Crystal; Symmetry; System; Theory; Remark; Result
hexagonal La3CuSiS7 (11-20); P63; half a layer of Cu2Si2S2 termination above 2 S; r²SCAN; -; "position of filled surface states above the valence band edge 0.16 eV; direction-averaged surface stress (tensile positive) 0.7 N/m"
cubic thulium magnesium selenide Tm2MgSe4 (111); Fd-3m; half a layer of Tm termination above Mg; r2SCAN+rVV10; 4f levels left out; "position of filled surface states above the valence band edge 0.44 eV; direction-averaged surface stress (tensile positive) 0.2 N/m"
hexagonal yttrium oxide carbodiimide (Y2O2(CN2)); P63/mmc; (10-11) facet, O termination above N; r²SCAN; -; "position of filled surface states above the valence band edge 1.03 eV; unoccupied surface-state depth (E_c − E_ss) 0.30 eV; direction-averaged surface stress (tensile positive) 1.2 N/m"
triclinic barium vanadium oxide BaV3O8 (102); P-1; half a layer of O termination above O; r2SCAN+U; -; "position of filled surface states above the valence band edge 0.18 eV; direction-averaged surface stress (tensile positive) 0.1 N/m"
triclinic C4H6CdClN3O3S (10-2); P-1; H (out of O2H) termination above 2 O (out of O2H) and C; r2SCAN+rVV10; -; "position of filled surface states above the valence band edge 1.05 eV; unoccupied surface-state depth (E_c − E_ss) 0.23 eV; direction-averaged surface stress (tensile positive) 0.3 N/m"
orthorhombic magnesium zirconium oxide MgZr2O5 (001); Cmcm; half a layer of MgO termination above O; r²SCAN; -; "position of filled surface states above the valence band edge 0.40 eV; unoccupied surface-state depth (E_c − E_ss) 0.16 eV; direction-averaged surface stress (tensile positive) 0.2 N/m"
rock-salt burnt lime (110); Fm-3m; CaO termination above CaO; r²SCAN; -; "position of filled surface states above the valence band edge 0.62 eV; unoccupied surface-state depth (E_c − E_ss) 0.87 eV; direction-averaged surface stress (tensile positive) 0.8 N/m"
ScTiSbO6; P-31c; (10-12) surface, ending in 2 O over 2 O and TiSb; r²SCAN; -; "position of filled surface states above the valence band edge 0.32 eV; direction-averaged surface stress (tensile positive) 0.9 N/m"